Compound & Symmetry & System & Functional & Defect formation enthalpy ΔHf [eV] \\
\hline
CoCrRh₆ & No. 123 & neutral cobalt vacancy defect (Vac(Co)), Co-rich growth conditions & r²SCAN & 1.6 \\
Pb2O(CO3) & P212121 & neutral O vacancy, site 4a at 0.04 0.82 0.07, O-rich & r²SCAN & 3.7 \\